{"formula": "freestanding ZnO thin film with (0001) orientation and 7 cation layers derived from the wurtzite structure (P63mc)", "case": "2×2 cell, with 2 × (OH⁻ added on the positive face and H⁺ added on the negative face), doped with 1 Ga for Zn and 1 N for O per 36 Å² cell, dopants in the outermost cation layer at the polarization's positive face", "xc": "r2SCAN+rVV10", "remark": "not checked against measurements", "mean effective coordination number of Ga": 4.0, "mean bond length of Ga [Å]": 1.857, "mean Bader charge of Ga [e]": 1.88, "mean number of cations bound to N": 4, "mean bond length of N [Å]": 1.960, "mean Bader charge of N [e]": -1.44}